Compound, Space group, System, Functional, Result
LaRu2GeSi, I4mm, on the lattice of LaCo2GeSi, r2SCAN, "resistivity times mean free path, ρλ (along c) 9.898 10⁻¹⁶ Ω m²"
HfCuSn, P-6m2, -, r2SCAN, "resistivity times mean free path, ρλ (along c) 28.64 10⁻¹⁶ Ω m²"
AgPd, P4/nmm, 2 + 2 superlattice, r²SCAN+rVV10, "resistivity times mean free path, ρλ (along c) 12.08 10⁻¹⁶ Ω m²"
In2AlP3, P-3m1, -3% biaxial strain in the (0001) plane, r2SCAN, "resistivity times mean free path, ρλ (along c) 15.93 10⁻¹⁶ Ω m²; energy relative to the unstrained cell 18.07 meV/atom; mean in-plane stress, positive in tension -5.159 GPa"